compound	case	method	remark	monolayer formation energy per molecule from the uncoated substrate and the vapor (negative values favorable) [eV]
bare Al(111)	ordered monolayer of the alcohol C12H26O (R-OH → RO* + ½ H2, R = dodecyl), 4.15 molecules per nm², 2 per cell	BEEF-vdW on rev-vdW-DF2 geometries	not checked against measurements; a thicker slab binds a little more weakly	-1.83